We ran DFT-PBEsol on Y-substituted wurtzite Al₀.₇₅Sc₀.₂₅N (8.33% cation-site substitution) ((0001) film at -1% biaxial strain, one quasi-random Al32Sc12Y4N48 cell, single domain) (remark: the same calculation in r2SCAN+rVV10 missed its lab check) and found that its effective piezoelectric coefficient d33,f of a clamped film along the film normal is 10.19 pm/V.
We ran ωB97M-V//ωB97X-D3(BJ) on the gas-phase dissociation MoCpH(CO)3 → MoCp(CO)3 + H (remark: not checked against measurements) and found that its ΔE_diss(0 K) is 2.84 eV.
We ran DFT-PBEsol on La- and Ta-codoped o-Hf₀.₅Zr₀.₅O₂ (Pca2₁), La at 6.25% and Ta at 6.25% of the cation sublattice ((001) film at -2% biaxial strain, one quasi-random Hf14Zr14La2Ta2O64 cell, single domain, axis 1 the long one and 3 along the polarization as counted from fluorite) (remark: not checked against measurements) and found that its e33 piezoelectric coefficient is -0.96 C/m², its e31 piezoelectric coefficient is -0.88 C/m², its e32 piezoelectric coefficient is -1.44 C/m², its e15 piezoelectric coefficient is -0.01 C/m² and its e24 piezoelectric coefficient is 0.95 C/m².
We ran rev-vdW-DF2//r2SCAN+rVV10 on the etch step HBr(g) → Br (on 1 Ta) + H (on 1 C) (HBr breaking its H-Br bond) on bare (100) facet of TaC (1.29 nm² cell) (remark: not checked against measurements) and found that its product energy with respect to the separated reactants is -1.32 eV.
When the O adatom defect in free-standing monolayer WSi₂N₄ is calculated with DFT-HSE06 (remark: not checked against measurements), the binding energy of the free neutral atom to the sheet (positive if bound) is 1.61 eV.
We ran TASK on r2SCAN geometries on InP (space group F-43m) doped with 7.3×10²⁰ cm⁻³ Se occupying 3.7% of the P sublattice (periodic array of neutral dopants, at the undoped r2SCAN+rVV10 lattice, no spin-orbit coupling) (remark: not checked against measurements) and found that its EV(doped) − EV(undoped) with the host cores aligned is -0.064 eV, its valence-band-edge spectral weight after doping is 98 %, its projection of the VBM state onto Se is 1.5 %, its change in CBM energy due to doping, with the host atom cores as reference is -0.125 eV, its band-unfolding weight of the CBM state is 94 % and its Se contribution to the conduction band minimum is 3.0 %.
When the gas-phase reaction Rh(thd)(C2H4)2 + H2 → RhH(C2H4)2 + Hthd (thd: 2,2,6,6-tetramethyl-3,5-heptanedionato) is calculated with PBE0-D3(BJ), the magnitude of the imaginary frequency at the transition state is 524 cm-1, the d‡(H···H), breaking bond is 0.914 Å, the RTS(Rh-O) for bond breaking is 2.930 Å, the RTS(O-H) for bond formation is 1.414 Å and the RTS(Rh-H) for bond formation is 1.727 Å.
We ran transition-state theory on ωB97M-V//r2SCAN+rVV10 on the reaction Ge2H6(g) + H* → GeH3* + GeH4(g) (exchange with a surface group; the molecule's Ge atom gives one of its own H atoms to the leaving group, and takes the surface's) at a surface Si atom at a step's edge on H-terminated Si(001)-(2×1) stepped surface whose SB step edges are not rebonded (4.73 nm² cell) (remark: not checked against measurements) and found that its log10 of the number of barrier crossings per second per free site from the gas at 1 Torr, 400 °C is -6.6, its log10 of the number of barrier crossings per second per free site from the gas at 1 Torr, 600 °C is -4.3, its log10 of the number of barrier crossings per second per free site from the gas at 1 Torr, 800 °C is -2.8, its log10 of the number of barrier crossings per second per free site from the gas at 1 Torr, 1000 °C is -1.8, its lg(k/s⁻¹), adsorbed state → TS, at 400 °C is 1.1 and its lg(k/s⁻¹), adsorbed state → TS, at 600 °C is 3.9.
When the reaction O-H* + Ru(EtCp)2 → O-Ru(EtCp)* + EtCpH (Ru(EtCp)2 = bis(ethylcyclopentadienyl)ruthenium) at a full inhibitor layer of butanoic acid (bound by nPrCOOH + OH* → C4H7O2* + H2O; 3.4 per nm²), less one molecule per cell, on amorphous SiO2 with 4.1 OH per nm² (1.45 nm² cell, gas at 10 Pa) is calculated with transition-state theory on optB88-vdW//r2SCAN+rVV10 (remark: not checked against measurements; an unconfirmed saddle; one patch of a glass that a learned potential made; the slab has a lower form; with estimated vibrations), the Arrhenius activation energy Ea with the adsorbed state as initial state, T = 250 °C is 1.75 eV, the log10 of the surface reaction rate constant relative to the adsorbed state, k in s⁻¹, T = 250 °C is -5.8, the lg(k_rev/s⁻¹), T = 250 °C is 6.0 and the log10 of the reaction probability per surface collision at 250 °C is -15.5.
When AlF₃(a) → AlF₂(a) + F(a) on the W(110) facet is calculated with harmonic transition-state theory on rev-vdW-DF2 (remark: this method missed its lab check on barriers), the log10 of the forward rate constant in s⁻¹ at 200 °C is 6.5, the log10 of the forward rate constant in s⁻¹ at 300 °C is 7.6, the log10 of the forward rate constant in s⁻¹ at 400 °C is 8.4, the log₁₀(k_−1/s⁻¹), reverse step, per site with θ = 1 for each reacting adsorbate, T = 300 °C is 11.0 and the log10 of the reaction probability per gas-surface collision at 300 °C is 0.0.
When a-InGaZnO (In:Ga:Zn = 5:1:6) with one O atom replaced by Cl (at an O site originally bonded to Ga at 1.87 Å, Zn at 2.02 Å, Zn at 2.10 Å, Zn at 2.14 Å) is calculated with HISS (remark: a learned potential made the glass; not checked against measurements; one site in one model; may include the glass's own relaxation), the charge-state transition level (+/−) under the CBM is -0.69 eV.
We ran PBE0-D3(BJ)//ωB97X-D3(BJ) on gaseous AsH2(NHMe) (name: (methylamino)arsine) (remark: not checked against measurements) and found that its vertical ionisation energy (VIE) is 9.00 eV and its adiabatic ionization energy is 8.07 eV.
When a vacant O site near the amorphous SiO₂/monolayer MoS₂ interface (2.5 Å into the amorphous SiO2 from interface 1, total charge 0, reaction: Si-Si + H2O → Si-OH + H-Si) is calculated with RPBE (remark: one path at one site in one model; the reactants have a lower arrangement; not checked against measurements), the forward activation energy is 1.09 eV and the energy of the final state relative to the initial state is -1.97 eV.
We ran rev-vdW-DF2 on the reaction SiCl2I2* → SiClI2* + Cl* on Ni/Si-terminated NiSi(111) (remark: not checked against measurements) and found that its energy change of the surface reaction, each species adsorbed on its own is -1.72 eV.
We ran B2GP-PLYP-D3(BJ)//ωB97X-D3(BJ) on the gas-phase dipolar dissociation e⁻ + GeH₂(CO) → GeH₂⁻ + CO⁺ + e⁻ (remark: not checked against measurements) and found that its thermodynamic energy threshold E_thr at 0 K is 13.73 eV.
We ran DFT-HSE06 on polar orthorhombic (Pca21) HfO2 with Gd on 6.25% of the cation sites and F on 3.12% of the anion sites (stress-free, one quasi-random Hf30Gd2O62F2 cell) (remark: not checked against measurements) and found that its VRH bulk modulus is 211 GPa and its shear modulus (Voigt–Reuss–Hill average) is 110 GPa.